Calculated properties

According to r2SCAN+rVV10, a t-ZrO2 (001) slab in vacuum (P42/nmc, 6 cation layers) (indexed using lattice constants 3.6 × 3.6 × 5.2 Å, double-sided O adsorption as peroxo species, +1 O per face per lateral cell of 26 Å²) (remark: not checked against measurements) has a mean bond length of surface oxygen with 2 cation neighbours of 2.01 Å, an average q_Bader of surface O bound to 2 cations of -1.22 e, a mean bond length of surface oxygen with 4 cation neighbours of 2.23 Å, an average q_Bader of surface O bound to 4 cations of -1.33 e, a mean bond length of peroxide O bound to 2 cations (at the surface) of 2.22 Å and a mean Bader charge of peroxide O bound to 2 cations (at the surface) of -0.69 e. According to r2SCAN-D4//PBE0-D3(BJ), the gas-phase reaction SnMe4 + NH3 → SnMe3(NH2) + CH4 (remark: not checked against measurements; the barrier from the reactants' complex may be much higher) has a one-step activation enthalpy at 298 K relative to the separated reactants of 152.6 kJ mol⁻¹. At the ωB97X-D3(BJ) level, gaseous TeO3 (name: tellurium trioxide) shows a q_Hirshfeld(Te) of 0.97 e and a Hirshfeld charge on each O atom of -0.32 e. According to B2GP-PLYP-D3(BJ)//ωB97X-D3(BJ), gaseous Mo(NtBu)Cl⁻ (triplet, anion of: (tert-butylimido)chloromolybdenum) (remark: the singlet is spin-contaminated, so the true gap is probably about twice this; spin-contaminated) has an electronic energy of the singlet state with respect to the triplet state of 0.27 eV.